Cr(110) on Sr-ended SrZrO3(101) (orthorhombic perovskite structure)
functional: r2SCAN+rVV10
remark: this method failed a lab check: a work of adhesion's change between two substrates
work of separation (WoS): 1.69 J m⁻²
work of adhesion (limited to the metal's work of cohesion): 1.69 J m⁻²
equilibrium contact angle: 117 deg

R-3m Y2C(0001) on I41/amd HfSiO4(100)
functional: r2SCAN+rVV10
remark: this method failed a lab check: work of separation
work of interfacial separation: 1.82 J m⁻²

P-6m2 ZrTe(10-11) on Pm-3m YPt3(111)
functional: r2SCAN+rVV10
work of interfacial separation: 3.35 J m⁻²
minimum interfacial distance: 2.50 Å
contact potential difference: -1.19 eV

Fe(110) grown on Pt$_3$Ge$_2$(100)
functional: r2SCAN+rVV10
work of interfacial separation: 3.87 J m⁻²
minimum interfacial distance: 2.42 Å
contact potential difference: -0.05 eV

LuPd(110) grown on cubic CdS(110)
functional: r2SCAN+rVV10
remark: this method failed a lab check: work of separation
work of interfacial separation: 1.74 J m⁻²

tungsten carbide-type TaN(10−10)/Ca(001) interface
functional: r2SCAN+rVV10
remark: this method failed its lab check
work of separation (WoS): 1.83 J m⁻²
work of adhesion (limited to the metal's work of cohesion): 1.10 J m⁻²
equilibrium contact angle: 0 deg

P63/mmc Hf(10-10) on Pm-3m Sr3BiN(110)
functional: r2SCAN+rVV10
remark: this method failed a lab check: work of separation
work of interfacial separation: 1.15 J m⁻²

cubic IrP3(100)/rhombohedral LiCoO2(10-14)
functional: r2SCAN+rVV10
work of interfacial separation: 1.47 J m⁻²
minimum interfacial distance: 1.67 Å
interface dipole potential: 1.08 eV

Cu$_3$Sn(100) grown on RuAl$_2$(001)
functional: r2SCAN+rVV10
remark: this method failed a lab check: work of separation
work of interfacial separation: 2.91 J m⁻²

Ti$_2$O(10-10) grown on FeSi$_2$(201)
functional: r2SCAN+rVV10
remark: this method failed a lab check: work of separation
work of interfacial separation: 4.77 J m⁻²

NiSi$_2$(111) grown on TiW(111) [bcc (111)]
functional: r2SCAN+rVV10
work of interfacial separation: 4.33 J m⁻²
minimum interfacial distance: 2.35 Å
contact potential difference: 1.32 eV

YVO$_4$(100) grown on RbNdS$_2$(0001)
functional: r2SCAN+rVV10
work of interfacial separation: 0.25 J m⁻²
minimum interfacial distance: 2.89 Å
interface dipole potential: 2.35 eV